Q: What does r2SCAN meta-GGA give for Hf2 Ta5 W6 (R3̄m)?
A: The bulk modulus is 230 GPa.

Q: What does r2SCAN meta-GGA give for H5 Li1 Na4 (Immm)?
A: The density is 1.36 g/cm³, the energy above competing phases is 27 meV/atom and the cohesive energy is 2.05 eV/atom.

Q: What does r2SCAN meta-GGA give for B2 Mg1 O4 (I4̄)?
A: The density is 3.16 g/cm³, the energy above competing phases is 50 meV/atom and the cohesive energy is 6.35 eV/atom.

Q: What does r2SCAN meta-GGA give for FeRuO4 (P21212)?
A: The largest atomic moment is 3.63 μB and the magnetisation is 0.00 T.

Q: What does r2SCAN meta-GGA give for CsRa4B3N6 (Im-3m)?
A: The shear modulus is 25 GPa and the Young's modulus is 66 GPa.

Q: What does r2SCAN meta-GGA give for Ba1 Cu3 Nb1 O5 (I4mm)?
A: The energy of formation is -1.7 eV/atom.

Q: What does r²SCAN+rVV10 give for defect chalcopyrite HgGa₂Se₄ (I4̄)?
A: The shear modulus is 22 GPa and the Young's modulus is 55 GPa.

Task: estimate the r²SCAN+U result for CuAlCrO4 (Imma).
Answer: largest atomic moment 2.40 μB, magnetisation 0.34 T and lead of parallel spins over the best other order -78 meV per magnetic atom

Q: What does r²SCAN+U+rVV10 give for Br2 Co2 O5 Sr3 (Ccce)?
A: The bulk modulus is 53 GPa.

Task: estimate the HSE06 hybrid DFT result for Fe6 Mn4 O15 (C2/c).
Answer: computed band gap 2.4 eV

Q: What does HSE06+D3 give for ScSn2SbS6 (P1)?
A: The computed band gap is 1.4 eV.

Q: What does r2SCAN meta-GGA give for Ca1 In2 O2 (Ibam)?
A: The volume is 19 Å³/atom.